First-principles data

A surface Ge atom (bonded to 2 Ge, and to N of the adsorbate; 0.7 Å below the adsorbate-free surface's top heavy atom) beside reacted NH (inserted into a surface Ge-Ge bond) on adsorbate-free Ge(100) with buckled Ge-Ge dimers in a p(2×2) arrangement (surface coverage 0.78 nm⁻²) was studied in r²SCAN on r²SCAN+rVV10 geometries (remark: other products may be lower), where its Bader charge on Ge in the ground state equals 0.63 e.